Calculated properties

Compound; Case; Theory; Remark; ⁴⁵Sc principal hyperfine coupling constant (smallest in magnitude) [MHz]; Scandium-45 principal hyperfine parameter of second-largest magnitude [MHz]; Largest-magnitude principal value of the ⁴⁵Sc hyperfine tensor [MHz]; ⁴⁵Sc contact hyperfine coupling due to core spin polarization [MHz]
hexagonal GaN; defect pair of Sc replacing Ga and a vacant Ga site (Sc_Ga–Va_Ga), charge 0, spin 3/2, about Cs symmetry, nucleus: Sc with 4 N at 1.99 to 2.11 Å, part of the defect, 4.63 Å from the atom with the most spin; HSE06; transition-metal guests' couplings missed their lab check; -0.90; -1.07; 1.34; 0.20